## NiAs-type molybdenum mononitride, under 2.5 GPa
GGA-PBE results
length of lattice vector a: 2.850 angstrom
cell parameter along the c axis: 5.679 angstrom
density: 9.139 g/cm³
nearest-neighbor distance averaged over all atoms: 2.173 angstrom
d_min(N–first shell): 2.173 angstrom
distance from N to its farthest first-shell neighbor: 2.173 angstrom
experiment: MoN (hexagonal) at ambient pressure: density 9.2 g/cm³ (298 K)

## C4 Ge2 Hf1 Si5 (space group Pmm2), -0.8% biaxial strain parallel to (100)
GGA-PBE results
length of lattice vector a: 3.398 angstrom
b lattice parameter: 3.366 angstrom
cell parameter along the c axis: 14.99 angstrom
density: 4.962 g/cm³
nearest-neighbor distance averaged over all atoms: 2.044 angstrom
d_min(Ge–first shell): 2.293 angstrom

## Bi2 Se1 Te2, two-dimensional crystal
GGA-PBEsol results
length of lattice vector a: 4.264 angstrom
nearest-neighbor distance averaged over all atoms: 3.037 angstrom
thickness excluding van der Waals radii: 7.202 angstrom

## Al1 N3 P2 (space group C2/m), -1% biaxial strain parallel to (001)
rev-vdW-DF2 results
length of lattice vector a: 13.52 angstrom
b lattice parameter: 3.125 angstrom
cell parameter along the c axis: 8.096 angstrom
density: 3.001 g/cm³
nearest-neighbor distance averaged over all atoms: 1.716 angstrom
d_min(N–first shell): 1.657 angstrom

## α-magnesium
r²SCAN results
length of lattice vector a: 3.174 angstrom
cell parameter along the c axis: 5.141 angstrom
density: 1.799 g/cm³
nearest-neighbor distance averaged over all atoms: 3.157 angstrom
d_min(Mg–first shell): 3.157 angstrom
distance from Mg to its farthest first-shell neighbor: 3.174 angstrom
experiment: a = 3.21, c = 5.21 Å (cph), density 1.738 g/cm³ (hcp, 293 K)

## Sr2TiSnO6 (space group Fm-3m), at 4.5 GPa
GGA-PBE results
length of lattice vector a: 7.981 angstrom
density: 5.720 g/cm³
nearest-neighbor distance averaged over all atoms: 2.132 angstrom
d_min(O–first shell): 1.947 angstrom
distance from O to its farthest first-shell neighbor: 2.043 angstrom
relative change in volume ΔV/V_0: -2.687 %

## wurtzite CuCl (space group P63mc), -0.8% uniaxial strain along [1-100]
GGA-PBE results
length of lattice vector a: 3.800 angstrom
cell parameter along the c axis: 6.333 angstrom
density: 4.127 g/cm³
nearest-neighbor distance averaged over all atoms: 2.329 angstrom
d_min(Cu–first shell): 2.329 angstrom
distance from Cu to its farthest first-shell neighbor: 2.357 angstrom
experiment: unstrained CuCl (nantokite, F-43m): density 4.14 g/cm³ (measured specific gravity); unstrained CuCl (wurtzite, P63mc): a = 3.91, c = 6.42 Å (high-temperature phase)

## Ag3 Al2 Ni3 (space group Pmm2), -2% biaxial strain parallel to (001)
GGA-PBE results
length of lattice vector a: 4.257 angstrom
b lattice parameter: 5.412 angstrom
cell parameter along the c axis: 4.853 angstrom
density: 8.223 g/cm³
nearest-neighbor distance averaged over all atoms: 2.610 angstrom
d_min(Ni–first shell): 2.539 angstrom